Computed values

[DFT-LDA] ZrNbMn2 (P4/mmm), (110) surface, 6.5 Å film: net moment = 0.57 μB/atom